Calculations on rock-salt LaS (space group Fm-3m) (-0.8% biaxial strain in the (001) plane) with r2SCAN meta-GGA yield a resistivity times mean free path, ρλ (in the basal plane) of 11.06 10⁻¹⁶ Ω m², a resistivity times mean free path, ρλ (along c) of 11.37 10⁻¹⁶ Ω m², an energy relative to the unstrained cell of 2.312 meV/atom and a mean in-plane stress, positive in tension of -1.866 GPa.